Calculated properties

## a-SiO2 (4.1 OH/nm²), reaction O-H* + MoCl5 → O-MoCl4* + HCl at a full inhibitor layer of methanesulfonic acid (bound by MeSO3H + OH* → CH3SO3* + H2O; 3.4 per nm²), in-plane cell area 1.45 nm², pressure of the gas 10 Pa
transition-state theory on HSE06-D3(BJ)//r2SCAN+rVV10 results
remark: not checked against measurements; a higher saddle may lie on the way; one patch of a glass that a learned potential made; the slab has a lower form; with estimated vibrations
log10 of the rate constant of the reaction from the adsorbed state in s⁻¹ (400 °C): -8.1

## a-HfO2 (6.7 OH/nm²), reaction O-[C4H12NSi]* + Hf(NMe2)4 → O-Hf(NMe2)3* + [C4H12NSi]NMe2 (Hf(NMe2)4 = tetrakis(dimethylamido)hafnium) at a full inhibitor layer of bis(dimethylamino)dimethylsilane (bound by SiMe2(NMe2)2 + H* → SiC4H12N* + C2H7N; 1.7 per nm²), in-plane cell area 1.19 nm², pressure of the gas 10 Pa
transition-state theory on HSE06-D3(BJ)//r2SCAN+rVV10 results
remark: not checked against measurements; a higher saddle may lie on the way; an unconfirmed saddle; one patch of a glass that a learned potential made; other bonds change too; with estimated vibrations
log10 of the rate constant of the reaction from the adsorbed state in s⁻¹ (250 °C): -12.8

## clean W(110), reaction Hf(OtBu)4 → Hf(OtBu)3* + OtBu* (Hf(OtBu)4 = tetrakis(tert-butoxo)hafnium) at a full inhibitor layer of pyridine (bound by pyridine → C5H4N* + ½ H2; 4.7 per nm²), less one molecule per cell,, in-plane cell area 1.48 nm², pressure of the gas 10 Pa
transition-state theory on rev-vdW-DF2//r2SCAN+rVV10 results
remark: not checked against measurements; from a constrained structure, not a true saddle; the inhibitors move aside, over an unknown barrier; with estimated vibrations
log10 of the rate constant of the reaction from the adsorbed state in s⁻¹ (250 °C): -24.6

## (0001) surface of wurtzite CoO bearing 5.7 bridging OH groups per square nanometre, representing cobalt native oxide, reaction O-H* + Ru(EtCp)2 → O-Ru(EtCp)* + EtCpH (Ru(EtCp)2 = bis(ethylcyclopentadienyl)ruthenium) at a full inhibitor layer of aniline (bound by aniline + OH* → C6H6N* + H2O; 3.6 per nm²), in-plane cell area 1.40 nm², pressure of the gas 10 Pa
transition-state theory on HSE06-D3(BJ)//r2SCAN+rVV10 results
remark: not checked against measurements; a higher saddle may lie on the way; an unconfirmed saddle; other bonds change too; with estimated vibrations
log10 of the rate constant of the reaction from the adsorbed state in s⁻¹ (250 °C): -21.2